Q: What does r2SCAN give for substitutional Cu on the Zr site (CuZr) in monoclinic ZrO2 (charge -1, atom: O with 1 Cu at 1.82 Å and 2 Zr at 2.06 to 2.19 Å, 1.8 Å from the defect) (remark: the ground state's spin is unsure)?
A: The ground-state partial charge on oxygen from Bader analysis is -1.14 e and the shift in the QTAIM atomic charge of O from its value in the defect-free crystal is 0.16 e.

Task: estimate the r²SCAN+rVV10 result for the band of the in-plane vibration of H bonded to three Mo (mixed with the up-and-down vibration of H bonded to three Mo; the higher in wavenumber of 2 such; one mode per cell) at the reacting site after the step Et* → CH2=CH2* + H* (earlier: Et is adsorbed alone) on adsorbate-free Mo(110) (1.1 nm² cell) (remark: not checked against measurements; the product may have lower forms).
Answer: I_IR per cell (E ⊥ surface) 0.2 km/mol